| compound | space group | system | theory | remark | surface formation energy [J/m^2] |
|---|---|---|---|---|---|
| YbBr₂ | Pnnm, No. 58 | (010) surface plane, 13.5-Å-thick slab | HSE06 | - | 0.23 |
| CuMn₂As₂O₈ | P-1, No. 2 | (001) surface plane, 6.2-Å-thick slab | HSE06 | doubtful: it includes the strain energy of another functional's geometry | 0.31 |
| Zr2NbAg | P4/mmm | (110) surface, 9.6 Å film | HSE06 | doubtful: it includes the strain energy of another functional's geometry | 1.76 |
| Ga₂NiV | P4/mmm, No. 123 | (110) surface plane, 5.7-Å-thick slab | PBEsol | doubtful | 1.67 |